First-principles data

At the DFT (r2SCAN) level, Pd_Ni (site 3 of 3) in NiCuAl3 (space group P3m1) (1 in 9) shows a density of states N(E) averaged over approximately EF ± 0.4 eV of 0.187 states/eV per atom.